Computed values

At the HSE06 on r2SCAN geometries level, an O atom (bonded to 1 In and 2 Ga at 1.85 to 2.20 Å) in underdense amorphous InGaZnO4 of density 5.53 g/cm³ (defect-free quenched configuration #3) (remark: such values missed their lab check; a learned potential made the glass) shows a ¹⁷O quadrupole coupling C_Q (eQV_zz/h) of 5.76 MHz.

At the r2SCAN level, an O atom (neighbours Ga at 1.86 Å (which has 4 O), Zn at 1.95 Å (5 O), Ga at 2.03 Å (4 O), Ga at 2.09 Å (5 O); 3.92 Å from the defect) at an O vacancy holding two H (charge 0; as two H on metals; the missing O was bonded to 3 Ga; nearest metals Ga at 1.9 Å, Ga at 2.0 Å, Ga at 2.4 Å, Ga at 3.3 Å and Ga at 3.4 Å) in amorphous gallium zinc oxide with an atomic Ga:Zn ratio of 2:1 (remark: such values missed their lab check; a learned potential made the glass; the sign means little, as η is near 1) shows a ¹⁷O quadrupole coupling C_Q (eQV_zz/h) of -2.17 MHz and an asymmetry parameter η of the electric field gradient tensor of 0.91.

At the r2SCAN level, an O atom (bonded to 2 In and 2 Ga; 2.82 Å from the defect) at an O vacancy holding one H (charge -1; as H on metal; the missing O was bonded to 3 In; nearest metals In at 1.7 Å, In at 1.9 Å, In at 2.4 Å, Ga at 3.4 Å and In at 3.4 Å) in amorphous indium gallium oxide with an atomic In:Ga ratio of 1:1 (remark: such values missed their lab check; a learned potential made the glass; metals trap two of the electrons, and in HSE06 such forms are almost never as stable as charge +1) shows a ¹⁷O quadrupole coupling C_Q (eQV_zz/h) of 3.09 MHz and an asymmetry parameter η of the electric field gradient tensor of 0.39.

At the LAK on r2SCAN geometries level, an O atom (bonded to 2 In and 2 Zn; 3.63 Å from the defect) at an O vacancy (charge 0; the missing O was bonded to 2 In and 2 Zn; nearest metals In at 1.3 Å, In at 1.8 Å, Zn at 2.3 Å, Zn at 2.7 Å and Ga at 3.5 Å) in amorphous In-Ga-Zn-O (In:Ga:Zn = 2:1:1) (remark: such values missed their lab check; a learned potential made the glass; includes a lasting rearrangement of the glass) shows a ¹⁷O quadrupole coupling C_Q (eQV_zz/h) of -1.74 MHz.

At the r2SCAN level, an O atom (bonded to 2 In and 1 Ga; 2.76 Å from the defect) at an O vacancy holding one H (charge +1; as H on metal; the missing O was bonded to 1 Ga and 2 Zn; nearest metals Ga at 1.9 Å, Zn at 2.0 Å, Zn at 2.3 Å, In at 3.0 Å and Ga at 3.4 Å) in amorphous In-Ga-Zn-O (In:Ga:Zn = 5:1:3) (remark: such values missed their lab check; a learned potential made the glass) shows a ¹⁷O quadrupole coupling C_Q (eQV_zz/h) of 4.84 MHz and an asymmetry parameter η of the electric field gradient tensor of 0.51.

According to HSE06 on r2SCAN geometries, an O atom (bonded to 3 In; 2.57 Å from the defect) at an O vacancy holding two H (charge 0; as two H on metals; the missing O was bonded to 4 In; nearest metals In at 2.0 Å, In at 2.2 Å, In at 2.3 Å, In at 2.6 Å and In at 3.7 Å) in a-In2O3 (remark: such values missed their lab check; a learned potential made the glass) has a ¹⁷O quadrupole coupling C_Q (eQV_zz/h) of 4.74 MHz.

At the LAK on r2SCAN geometries level, an O atom (bonded to 3 Ga at 1.84 to 1.95 Å) (the lower in coupling of 2 such) in amorphous indium gallium oxide with an atomic In:Ga ratio of 1:5 (defect-free quenched configuration #2) (remark: such values missed their lab check; a learned potential made the glass) shows a ¹⁷O quadrupole coupling C_Q (eQV_zz/h) of 4.62 MHz.

At the HSE06 on r2SCAN geometries level, an O atom (bonded to 1 In and 3 Zn; 3.43 Å from the defect) at interstitial H (charge -1; as a hydroxyl; nearest metals Ga at 2.3 Å, Zn at 2.4 Å, Zn at 2.5 Å, Zn at 2.5 Å and In at 3.1 Å) in amorphous In-Ga-Zn oxide (In:Ga:Zn = 1:1:2) (remark: such values missed their lab check; a learned potential made the glass; it may ionize in a larger cell; metals trap two of the electrons, and in HSE06 such forms are almost never as stable as charge +1) shows a ¹⁷O quadrupole coupling C_Q (eQV_zz/h) of -2.14 MHz.

According to r2SCAN, an O atom (bonded to 1 In and 3 Zn; 1.64 Å from the defect) at interstitial H (charge +1; as a hydroxyl; nearest metals Zn at 2.1 Å, Zn at 2.4 Å, In at 2.6 Å, In at 2.7 Å and Zn at 2.7 Å) in amorphous indium zinc oxide with an atomic In:Zn ratio of 1:3 (remark: such values missed their lab check; a learned potential made the glass; includes a lasting rearrangement of the glass) has a ¹⁷O quadrupole coupling C_Q (eQV_zz/h) of -3.74 MHz and an asymmetry parameter η of the electric field gradient tensor of 0.21.

According to HSE06 on r2SCAN geometries, an O atom (bonded to 1 In and 2 Zn; to 2 In and 2 Zn without the defect; 2.65 Å from the defect) at an O vacancy (charge +2; the missing O was bonded to 3 In and 1 Zn; nearest metals Zn at 1.9 Å, In at 2.3 Å, In at 2.4 Å, In at 2.6 Å and In at 3.4 Å) in amorphous In-Ga-Zn-O (In:Ga:Zn = 3:1:2) (remark: such values missed their lab check; a learned potential made the glass; includes a lasting rearrangement of the glass) has a ¹⁷O quadrupole coupling C_Q (eQV_zz/h) of -3.68 MHz.

According to r2SCAN, an O atom (bonded to 2 In, 1 Ga and 1 Zn; 3.52 Å from the defect) at an O vacancy (charge 0; the missing O was bonded to 1 In, 1 Ga and 1 Zn; nearest metals In at 1.4 Å, Zn at 1.9 Å, Zn at 2.7 Å, Ga at 3.1 Å and In at 3.4 Å) in amorphous In-Ga-Zn-O (In:Ga:Zn = 4:2:3) (remark: such values missed their lab check; a learned potential made the glass; the sign means little, as η is near 1) has a ¹⁷O quadrupole coupling C_Q (eQV_zz/h) of 3.21 MHz and an asymmetry parameter η of the electric field gradient tensor of 0.93.

At the r2SCAN with semicore states level, an O atom (bonded to 2 In and 1 Ga at 1.82 to 2.18 Å) in amorphous indium gallium oxide with an atomic In:Ga ratio of 3:1 (defect-free quenched configuration #3) (remark: such values missed their lab check; a learned potential made the glass) shows a ¹⁷O quadrupole coupling C_Q (eQV_zz/h) of 4.14 MHz.